DFT results

optB88-vdW//rev-vdW-DF2 run on the reaction Al(Me-amd)Cl2* → Al(Me-amd)Cl* + Cl* on Al/Cu-terminated θ-CuAl2(101), Me-amd: N,N'-dimethylacetamidinate (remark: this method puts whole depositions too far uphill) finished: reaction energy with each species adsorbed separately = 0.12 eV